crystal, space group, method, remark, result
Zr2NiAs2, #194, DFT-r2SCAN, -, magnetic moment per atom 0.00 μ_B/atom
MnInO(AsO4), #2, r2SCAN+U+rVV10, -, theoretical density 5.35 g/cm³; energy relative to competing phases 4 meV/atom
YW4B, #11, DFT-r2SCAN, the magnetic order is undecided, magnetic moment per atom 0.03 μ_B/atom
Mg2InRuO6, #146, DFT-r2SCAN, -, largest atomic magnetic moment 1.57 μB; saturation magnetic polarisation J_s 0.00 T; energy advantage of parallel spin alignment over the best alternative arrangement -22.3 meV per magnetic atom